Simulation summary

Calculations on CrYC2 (space group P63/mmc, no. 194) with r2SCAN yield an imaginary part of the interband dielectric function at 0.5 eV of 30, an imaginary part of the interband dielectric function at 0.75 eV of 24, an imaginary part of the interband dielectric function at 1 eV of 21, an imaginary part of the interband dielectric function at 1.25 eV of 19, an imaginary part of the interband dielectric function at 1.5 eV of 14 and an imaginary part of the interband dielectric function at 2 eV of 14.
Calculations on Ni3Rh4 (space group Immm) with r2SCAN yield an imaginary part of the interband dielectric function at 0.5 eV of 155, an imaginary part of the interband dielectric function at 0.75 eV of 86, an imaginary part of the interband dielectric function at 1 eV of 62, an imaginary part of the interband dielectric function at 1.25 eV of 54, an imaginary part of the interband dielectric function at 1.5 eV of 45 and an imaginary part of the interband dielectric function at 2 eV of 32.
With r2SCAN, we obtain for Zn5Ni6Ti (space group P2/m, no. 10) an imaginary part of the interband dielectric function at 0.5 eV of 68, an imaginary part of the interband dielectric function at 0.75 eV of 47, an imaginary part of the interband dielectric function at 1 eV of 39, an imaginary part of the interband dielectric function at 1.25 eV of 33, an imaginary part of the interband dielectric function at 1.5 eV of 29 and an imaginary part of the interband dielectric function at 2 eV of 26.
With r2SCAN, we obtain for SnLa6Ge (space group P4/mmm, no. 123) an imaginary part of the interband dielectric function at 3 eV of 13 and an imaginary part of the interband dielectric function at 5 eV of 6.8.
Calculations on GaY2Si2 (space group P4/mbm, no. 127) with r2SCAN yield an imaginary part of the interband dielectric function at 0.5 eV of 38, an imaginary part of the interband dielectric function at 0.75 eV of 35, an imaginary part of the interband dielectric function at 1 eV of 27, an imaginary part of the interband dielectric function at 1.25 eV of 23, an imaginary part of the interband dielectric function at 1.5 eV of 22 and an imaginary part of the interband dielectric function at 2 eV of 23.
With r2SCAN, we obtain for TaSc2N3 (space group Pnma, no. 62) an imaginary part of the interband dielectric function at 3 eV of 1.5 and an imaginary part of the interband dielectric function at 5 eV of 6.9.
Calculations on PtRhHf (space group P63/mmc, no. 194) with r2SCAN yield an imaginary part of the interband dielectric function at 3 eV of 20 and an imaginary part of the interband dielectric function at 5 eV of 13.
With r2SCAN, we obtain for ReYbSr2O6 (space group Fm-3m, no. 225) an imaginary part of the interband dielectric function at 0.5 eV of 13, an imaginary part of the interband dielectric function at 0.75 eV of 8.1, an imaginary part of the interband dielectric function at 1 eV of 3.5, an imaginary part of the interband dielectric function at 1.25 eV of 0.54, an imaginary part of the interband dielectric function at 1.5 eV of 0.71 and an imaginary part of the interband dielectric function at 2 eV of 1.0.
Calculations on Mg3AgAu5 (space group P63/mcm) with r2SCAN yield an imaginary part of the interband dielectric function at 3 eV of 5.1 and an imaginary part of the interband dielectric function at 5 eV of 4.2.
With r2SCAN+rVV10, we obtain for HSeF (space group P1, no. 1) an imaginary part of the interband dielectric function at 3 eV of 4.6 and an imaginary part of the interband dielectric function at 5 eV of 4.5.
With r2SCAN, we obtain for LaYRh4In2 (space group P-6m2) an imaginary part of the interband dielectric function at 3 eV of 11 and an imaginary part of the interband dielectric function at 5 eV of 7.8.
With r2SCAN, we obtain for Ir4Th2LiSi3 (space group P-4m2, no. 115) an imaginary part of the interband dielectric function at 0.5 eV of 34, an imaginary part of the interband dielectric function at 0.75 eV of 24, an imaginary part of the interband dielectric function at 1 eV of 27, an imaginary part of the interband dielectric function at 1.25 eV of 24, an imaginary part of the interband dielectric function at 1.5 eV of 19 and an imaginary part of the interband dielectric function at 2 eV of 17.
Calculations on CuZr2Sc (space group I4/mmm, no. 139) with r2SCAN yield an imaginary part of the interband dielectric function at 0.5 eV of 80, an imaginary part of the interband dielectric function at 0.75 eV of 61, an imaginary part of the interband dielectric function at 1 eV of 54, an imaginary part of the interband dielectric function at 1.25 eV of 42, an imaginary part of the interband dielectric function at 1.5 eV of 27 and an imaginary part of the interband dielectric function at 2 eV of 17.
Calculations on full-Heusler TiMn2Si with r2SCAN yield an imaginary part of the interband dielectric function at 3 eV of 24 and an imaginary part of the interband dielectric function at 5 eV of 11.
With r2SCAN, we obtain for AuPt5Si (space group P4/mmm, no. 123) an imaginary part of the interband dielectric function at 3 eV of 10 and an imaginary part of the interband dielectric function at 5 eV of 6.4.
With r2SCAN, we obtain for Cu2Hf3Sc (space group P4mm, no. 99) an imaginary part of the interband dielectric function at 3 eV of 15 and an imaginary part of the interband dielectric function at 5 eV of 8.8.
Calculations on LaMnNiP2 (space group I-4m2) with r2SCAN yield an imaginary part of the interband dielectric function at 3 eV of 8.9 and an imaginary part of the interband dielectric function at 5 eV of 8.2.
Calculations on TiScCuS4 (space group Imma, no. 74) with r2SCAN yield an imaginary part of the interband dielectric function at 3 eV of 4.9 and an imaginary part of the interband dielectric function at 5 eV of 6.4.
With r2SCAN, we obtain for Ir4BaB4 (space group P42/n, no. 86) an imaginary part of the interband dielectric function at 3 eV of 16 and an imaginary part of the interband dielectric function at 5 eV of 9.1.
With r2SCAN+rVV10, we obtain for Bi12Pt4Ba (space group Im-3, no. 204) an imaginary part of the interband dielectric function at 0.5 eV of 85, an imaginary part of the interband dielectric function at 0.75 eV of 37, an imaginary part of the interband dielectric function at 1 eV of 29, an imaginary part of the interband dielectric function at 1.25 eV of 37, an imaginary part of the interband dielectric function at 1.5 eV of 36 and an imaginary part of the interband dielectric function at 2 eV of 24.
Calculations on RhCeSb (space group Pnma, no. 62) with r2SCAN yield an imaginary part of the interband dielectric function at 3 eV of 13 and an imaginary part of the interband dielectric function at 5 eV of 9.3.
With r2SCAN, we obtain for In6PdSr (space group P4/mmm, no. 123) an imaginary part of the interband dielectric function at 3 eV of 13 and an imaginary part of the interband dielectric function at 5 eV of 4.1.
Calculations on ZnCu3La3 (space group Cmcm, no. 63) with r2SCAN yield an imaginary part of the interband dielectric function at 3 eV of 7.3 and an imaginary part of the interband dielectric function at 5 eV of 5.9.
With r2SCAN, we obtain for Ga8Ge (space group Fmmm, no. 69) an imaginary part of the interband dielectric function at 0.5 eV of 212, an imaginary part of the interband dielectric function at 0.75 eV of 115, an imaginary part of the interband dielectric function at 1 eV of 66, an imaginary part of the interband dielectric function at 1.25 eV of 47, an imaginary part of the interband dielectric function at 1.5 eV of 33 and an imaginary part of the interband dielectric function at 2 eV of 23.
With r2SCAN, we obtain for MnPt6Ga (space group P4/mmm) an imaginary part of the interband dielectric function at 3 eV of 17 and an imaginary part of the interband dielectric function at 5 eV of 6.0.
Calculations on ZnPt4La (space group Cmmm, no. 65) with r2SCAN yield an imaginary part of the interband dielectric function at 0.5 eV of 16, an imaginary part of the interband dielectric function at 0.75 eV of 38, an imaginary part of the interband dielectric function at 1 eV of 35, an imaginary part of the interband dielectric function at 1.25 eV of 28, an imaginary part of the interband dielectric function at 1.5 eV of 24 and an imaginary part of the interband dielectric function at 2 eV of 21.
With r2SCAN, we obtain for Ta4GaGeC2 (space group P-6m2) an imaginary part of the interband dielectric function at 3 eV of 16 and an imaginary part of the interband dielectric function at 5 eV of 11.
With r2SCAN, we obtain for Mg5GaSn4 (space group P4/mmm) an imaginary part of the interband dielectric function at 0.5 eV of 80, an imaginary part of the interband dielectric function at 0.75 eV of 41, an imaginary part of the interband dielectric function at 1 eV of 13, an imaginary part of the interband dielectric function at 1.25 eV of 6.0, an imaginary part of the interband dielectric function at 1.5 eV of 3.6 and an imaginary part of the interband dielectric function at 2 eV of 24.
With r2SCAN, we obtain for AgMgSr (space group P-62m, no. 189) an imaginary part of the interband dielectric function at 3 eV of 3.5 and an imaginary part of the interband dielectric function at 5 eV of 1.9.
Calculations on RuIrPd (space group P3m1) with r2SCAN yield an imaginary part of the interband dielectric function at 3 eV of 19 and an imaginary part of the interband dielectric function at 5 eV of 5.5.
Calculations on Sr2CaPd8Pt (space group R-3m) with r2SCAN yield an imaginary part of the interband dielectric function at 0.5 eV of 64, an imaginary part of the interband dielectric function at 0.75 eV of 38, an imaginary part of the interband dielectric function at 1 eV of 51, an imaginary part of the interband dielectric function at 1.25 eV of 37, an imaginary part of the interband dielectric function at 1.5 eV of 24 and an imaginary part of the interband dielectric function at 2 eV of 18.
With r2SCAN, we obtain for Y3Rh8Pt (space group R-3m) an imaginary part of the interband dielectric function at 0.5 eV of 76, an imaginary part of the interband dielectric function at 0.75 eV of 60, an imaginary part of the interband dielectric function at 1 eV of 52, an imaginary part of the interband dielectric function at 1.25 eV of 53, an imaginary part of the interband dielectric function at 1.5 eV of 44 and an imaginary part of the interband dielectric function at 2 eV of 25.